According to r²SCAN, an O atom (bonded to 1 In and 2 Ga; 2.74 Å from the defect) at an O vacancy holding one H (charge -1; as H on metal; the missing O was bonded to 2 In and 2 Ga; nearest metals In at 1.5 Å, Zn at 1.7 Å, In at 2.3 Å, Ga at 2.8 Å and Ga at 3.7 Å) in amorphous oxide with a metal composition of In:Ga:Zn = 4:2:3 (remark: not checked against measurements; a learned potential made the glass; metals trap two of the electrons, and in HSE06 such forms are almost never as stable as charge +1; without the cell's charged background, about 0.2 eV higher per unit of positive charge; with the core hole its sign may differ) has an initial-state ΔBE(O 1s) vs. the O mean in the defect-free film of 0.45 eV and an initial-state contribution to the O 1s binding energy shift, referenced to the same atom with no defect present of -0.04 eV.